| formula | space group | system | method | remark | result |
|---|---|---|---|---|---|
| hexagonal Y3CuGa2Al3 | P-62m | - | MACE-MPA-0 (machine-learned potential) | - | bulk modulus 77 GPa |
| SrSnTeO6 | P312 | (11-20) surface, 10.7 Å film | SCAN | - | electron affinity 4.8 eV |
| NiCu2 | P-3m1 | neutral Cu-on-Ni antisite, 27-atom cell, Cu-rich | r²SCAN | - | defect formation energy 0.0 eV |
| tetragonal Mg2La3In | P4/mmm | - | GGA-PBEsol | - | lowest optical phonon at the zone centre (negative if imaginary) 53.31 cm⁻¹ |
| PtSnSe | Pca21 | - | PET-OMat-S (machine-learned potential) | - | volume 21 Å³ per atom |
| tetragonal SrCoSi (100) | P4/nmm | 9.7 Å film | mBEEF | doubtful: it includes the strain energy of another functional's geometry | surface energy 1.1 J/m² |
| Ru3Ir2Ni | P3m1 | (11-20) surface, 8.1 Å film | HSE | - | calculated band gap 0.0 eV |
| InGaAsSb | P4mm | (110) surface, 16.1 Å film | DFT-LDA | doubtful: it includes the strain energy of another functional's geometry | surface energy 0.4 J/m² |
| Nb3WMo4 | P4/mmm | Ti substituting for W, 1 in 4 | PET-OMAD-S (machine-learned potential) | - | substitution energy -0.3 eV |
| PtAuB2 | F222 | - | LAK | - | density of states within about 0.4 eV of the Fermi level 0.273 states/eV per atom |
| tetragonal YCu4Al2 (101) | I4/mmm | 7.9 Å film | HSE | - | calculated band gap 0.0 eV |
| orthorhombic Y2S2Se | Immm | - | GGA-PBEsol | - | energy of formation -2.1 eV per atom |
| cubic FeCoAl2 | Fm-3m | - | GGA-PBEsol | - | volume 11 Å³ per atom |
| K2PdF6 | P-3m1 | neutral F vacancy, 27-atom cell | DFT-LDA | - | calculated widest gap near the Fermi level 0.767 eV; calculated gap between filled and empty levels 0.767 eV |
| Ta2NiS4 | P-3m1 | sheet, 1 layer | HSE06+D3(BJ) | doubtful | work function 5.9 eV |
| cubic YRhSb (110) | F-43m | 4.6 Å film | PBEsol+DMFT | - | largest lasting moment of a d shell in the paramagnet 0.084 μB; largest instantaneous moment of a d shell 1.157 μB; mass enhancement of the quasiparticles 1.066 |